With RPBE//rev-vdW-DF2, we obtain for the Langmuir–Hinshelwood step N$_2$H$_4$* + Br* → NH$_2$NH* + HBr* on the (110) surface of Mo precovered with 3.6 Br per nm² (1.12 nm² cell) (remark: the clean surface's value is doubtful) a TS energy shift, covered minus clean surface, gas-referenced of 0.53 eV.
With RPBE//rev-vdW-DF2, we obtain for the cleavage of HCl* to Cl* + H* on Rh(111) with a preadsorbed N adlayer of areal density 6.0 nm⁻² (1.01 nm² cell) (remark: the layer has a lower arrangement that the search missed; the layer rearranges into a lower form than its reference; the clean surface's value is doubtful) a TS energy shift, covered minus clean surface, gas-referenced of -0.09 eV.